## ZnGa2Se2S2 in C2
r2SCAN meta-GGA results
EFG tensor eigenvalue V_zz for Zn: -1.18 ×10²¹ V/m²
η of the EFG at Zn: 0.42
size of the Zn NMR quadrupolar coupling C_Q: 3.49 MHz
highest Zn NQR frequency: 1.01 MHz
EFG tensor eigenvalue V_zz for Se: -19.7 ×10²¹ V/m²
η of the EFG at Se: 0.56